Computed values

HSE06+rVV10 on r2SCAN+rVV10 geometries gives single zinc adatom on a suspended hexagonal SiO2 bilayer without defects (adsorption minimum, periodically repeated 84-atom sheet) a HOMO level, with the atom-side vacuum level as zero of -6.18 eV and a bottom empty electronic level, measured from the vacuum level on the side where the atom sits of -2.28 eV.
r2SCAN-D4//ωB97X-D3(BJ) predicts that gaseous TaCl(NMe2) (name: chloro(dimethylamido)tantalum) (remark: not checked against measurements; a ground state's spin is unsure) has a VIE of 6.67 eV, an adiabatic IP of 6.50 eV, a vertical first electron affinity of 0.41 eV, an adiabatic electron affinity of 0.45 eV and a VDE (anion) of 0.79 eV.
LAK on r2SCAN geometries gives an O atom (bonded to 1 In, 2 Ga and 1 Zn; 3.94 Å from the defect) at interstitial H (charge +1; as a hydroxyl; nearest metals In at 2.7 Å, Ga at 2.7 Å, In at 2.8 Å, In at 2.8 Å and Ga at 3.2 Å) in amorphous In-Ga-Zn oxide (In:Ga:Zn = 4:2:3) (remark: such values missed their lab check; a learned potential made the glass) an oxygen-17 quadrupolar coupling C_Q of 3.16 MHz.
HSE06//r2SCAN+rVV10 predicts that a single ruthenium adatom on a bare GaN(10-10) surface (remark: the same calculation in r2SCAN+rVV10 missed its lab check on barriers) has a hopping barrier along the easiest diffusion direction of 0.087 eV and a second-lowest directional hopping barrier for surface diffusion of 1.033 eV.
r2SCAN predicts that interstitial O2 in a-InGaZnO with In:Ga:Zn = 5:1:3 (void-adjacent site where it sits as triplet O2 in charge state 0, one O not bonded to any metal, the other bonded to In at 2.59 Å) (remark: a learned potential made the glass; not checked against measurements, and a related check on crystals missed; one site in one model; in a larger cell the conduction band may take its electrons) has a correlation energy U including structural relaxation of 0.61 eV.
ωB97M-V//ωB97X-D3(BJ) predicts that the gas-phase dissociation InMeF⁺ → InMe + F⁺ (remark: not checked against measurements) has a dissociation energy D_0 of 13.92 eV.
r2SCAN with HSE06 band edges gives silver in an interstitial position (Ag_{i}) in 4H-silicon carbide (Δμi = 0 for all elements, relative to the elemental phases) (remark: a lower state may be missing; not checked against measurements) an E_form (EF at midgap) of 9.78 eV and a defect charge state q (EF at midgap) of 1 e.
a collision-limit estimate on PBE0-D3(BJ) gives the gas-phase reaction AsMe2(SiMe3) → AsMe2 + SiMe3 (remark: not checked against measurements) a log₁₀ of the upper-bound high-pressure-limit rate coefficient in s⁻¹ at 200 °C of -10.6, a log₁₀ of the upper-bound high-pressure-limit rate coefficient in s⁻¹ at 300 °C of -5.5 and a log₁₀ of the upper-bound high-pressure-limit rate coefficient in s⁻¹ at 400 °C of -1.9.
r2SCAN-D4//ωB97X-D3(BJ) gives the production of O2CH⁻ plus SiF3 by dissociative attachment of a free electron to vapor-phase SiF3(O2CH) (remark: not checked against measurements) a 0 K thermochemical limit for the reaction of 1.78 eV.
scalar-relativistic r2SCAN predicts that an isolated pair of neutral Ne and Cr atoms (lowest electronic state found, spin-unrestricted) has an excess of α over β electrons at an interatomic distance of 0.125 Å of 2, an excess of α over β electrons at an interatomic distance of 0.15 Å of 4, an excess of α over β electrons at an interatomic distance of 0.2 Å of 2, an excess of α over β electrons at an interatomic distance of 0.25 Å of 2, an excess of α over β electrons at an interatomic distance of 0.3 Å of 2 and an excess of α over β electrons at an interatomic distance of 0.35 Å of 2.
r2SCAN predicts that an O atom (bonded to 1 Ga and 2 Zn; 2.91 Å from the defect) at an O vacancy holding two H (charge +2; as one H on metal and a hydroxyl; the missing O was bonded to 2 Ga and 1 Zn; nearest metals Ga at 1.8 Å, Zn at 1.9 Å, Ga at 2.0 Å, Ga at 3.2 Å and Ga at 3.4 Å) in a-In–Ga–Zn–O with cation ratio In:Ga:Zn = 1:1:4 (remark: such values missed their lab check; a learned potential made the glass; the sign means little, as η is near 1) has an oxygen-17 quadrupolar coupling C_Q of -4.24 MHz and a η (EFG) of 0.95.
PBEsol on rescaled r2SCAN geometries gives a substrate-free layer, 1.24 nm thick, parallel to the (111) plane of copper (space group Fm-3m, #225) (6-atomic-layer slab, ordered N adsorption on the top side at a coverage of 9 × 10¹⁴ atoms/cm²) (remark: this method missed its lab check on elements' work functions) a work function Φ averaged over both faces of 5.76 eV.
r2SCAN gives Cl on O's site in amorphous In-Ga-Zn oxide (In:Ga:Zn = 1:1:2) (charge -1, as a chloride ion, with two electrons trapped near it, with Cl bonded to Zn at 2.53 Å, In at 2.57 Å, Zn at 2.71 Å, In at 2.77 Å) (remark: a learned potential made the glass; in a larger cell the conduction band may take its electrons) a highest harmonic frequency from a partial Hessian of the defect atoms only of 250 cm-1 and a Bader effective charge of that Cl of -0.67 e.
r2SCAN+rVV10 on r2SCAN geometries gives one impact of a neutral 15 eV Ar atom on bare monoclinic HfO2(-111) (incident along the normal, aimed at a point 0.1 Å from the middle of the widest gap between the top atoms, on a line that passes 0.30 Å from O 2.0 Å below the top and 1.78 Å from Hf 1.5 Å below the top, slab at 0 K, at the moment of the greatest force on the projectile) (remark: not checked against measurements; one trajectory, not a mean) a potential energy change ΔE_pot from the resting slab and far-off projectile of 10.00 eV.
rev-vdW-DF2 gives *Mo(NH)Cl2 → *Mo(HCl)NCl on β-Mo2N(001) (Mo/N termination) (remark: this method missed its lab check; only an estimate, as no saddle converged) a barrier height from the adsorbed reactant to the transition state of 2.04 eV.
ωB97M-V/SMD//B3LYP-D4 gives the splitting of the silicon–hydrogen bond of Si(GeH3)(SiH3)(OH)–H (a cluster mimicking SiGe) by the OH⁻ anion in water (extra explicit waters: 3, etchant: 1 M, mechanism: associative) (remark: this method missed its lab check) a gas-phase electronic contribution to ΔG‡ at 25 °C of 65.1 kJ/mol, a continuum solvation correction ΔΔG_solv to the free-energy barrier at 25 °C of -6.5 kJ/mol, a zero-point energy contribution to the Gibbs free energy of activation at 25 °C of -15.6 kJ/mol, a thermal enthalpy term in the activation free energy at 25 °C of -3.7 kJ/mol and an entropy term (-TΔS) of the free energy barrier at 25 °C of 11.3 kJ/mol.
transition-state theory on PBE0-D3(BJ) on r2SCAN+rVV10 geometries predicts that one Ne atom in standard-density a-SiO2 network prepared by the bond-switch technique (remark: the same calculation in r2SCAN+rVV10 missed its lab check on average over such films; the glass is a bond-switching model; uncertain by an order of magnitude or more; this model of silica is too open, and so too permeable; in some cells the top is approximate, as no saddle converged) has a log10 P (P in mol m⁻¹ s⁻¹ Pa⁻¹, dilute gas, 25 °C, median of 5 cells) of -18.4, a log10 P (P in mol m⁻¹ s⁻¹ Pa⁻¹, dilute gas, 200 °C, median of 5 cells) of -16.7, a log10 P (P in mol m⁻¹ s⁻¹ Pa⁻¹, dilute gas, 400 °C, median of 5 cells) of -15.8 and a log10 P (P in mol m⁻¹ s⁻¹ Pa⁻¹, dilute gas, 900 °C, median of 5 cells) of -14.8.
rev-vdW-DF2 gives atomic hydrogen adsorbed on molybdenum (321) with silicon preadsorbed at 16.2 atoms/nm² (surface cell area 1.11 nm²) a d(H_ads–Si_surf), shortest of 1.50 Å.
RPBE on rescaled rev-vdW-DF2 geometries predicts that substitutional Hf at the Ni site 0.7 Å below the Si-terminated NiSi2(111) surface (remark: the same calculation in rev-vdW-DF2 missed its lab check on pure metals; reference state: a whole plane shifted sideways, so it may depend on the slab's size; reference state: metastable, as a structure with a displaced host atom lies lower) has a segregation energy relative to the equivalent site 3.8 Å below the surface (negative if this site is favored) of -1.27 eV.
LAK + Landauer transport predicts that oxygen incorporated interstitially at the boundary between (101) twins in the C54 phase of TiSi2 (1.24 solutes/nm², a < b < c setting) (remark: the same calculation in r2SCAN missed its lab check on pure metals' clean boundaries; may not be converged) has an excess specific resistance relative to the clean boundary of 0.106 fΩ m², a specific resistance of 1.07 fΩ m², a mean electron reflectivity of 40.9 % and a G/A (Landauer) of 0.3821 ×10¹⁵ S/m².
RPBE//r2SCAN+rVV10 gives the clean Al(111) surface after uptake of 7.3 I atoms/nm² (0.83 nm² surface cell) (remark: a rebuilt layer, which a real surface needn't reach; r2SCAN+rVV10 missed its lab check on level shifts) a Φ of 5.21 eV and a change in surface work function compared with the surface before modification of 1.19 eV.
r2SCAN+rVV10 gives isolated Zr atom on a suspended pristine 1H-MoS2 monolayer (adsorption minimum, periodically repeated 81-atom sheet) a HOMO level, with the atom-side vacuum level as zero of -4.49 eV and a bottom empty electronic level, measured from the vacuum level on the side where the atom sits of -3.84 eV.
HSE06 on r2SCAN geometries gives an O atom (bonded to 3 In at 2.12 to 2.18 Å) in amorphous In-Ga-Zn oxide (In:Ga:Zn = 2:1:2) (defect-free, quenched sample 1) (remark: such values missed their lab check; a learned potential made the glass) an oxygen-17 quadrupolar coupling C_Q of 5.35 MHz.
ωB97X-D3(BJ) predicts that a gas-phase intermediate on the protolysis route from Rh(CH2CHCH2)(CO)2 + HI to RhI(CO)2 + CH3CHCH2 (singlet state, reacting bonds present: old Rh–C and new Rh–I only) has a H–C separation for the bond created by the reaction of 2.50 Å and a MBO of the H–C bond that forms in the reaction of 0.03.